According to r²SCAN + T-matrix and Boltzmann transport, Li on Si's site in 4H-SiC in P63mc (4H polytype, quasi-cubic (k) Si site, charge -3, no free-carrier scattering, averaged over directions) (remark: this method missed its lab check on dopants that give free carriers; the defect's scattering is probably a little low) has a 300 K lattice thermal conductivity at a defect density of 1E17 cm-3 of 428 W m⁻¹ K⁻¹, a κL at room temperature with 1 × 10¹⁸ defects/cm³ of 425 W m⁻¹ K⁻¹, a κph (T = 300 K, n_def = 1 × 10¹⁹ cm⁻³) of 399 W m⁻¹ K⁻¹, a phononic thermal conductivity at room temperature with 1 × 10²⁰ defects per cubic centimeter of 279 W m⁻¹ K⁻¹ and a κph (T = 300 K, n_def = 1 × 10²¹ cm⁻³) of 121 W m⁻¹ K⁻¹.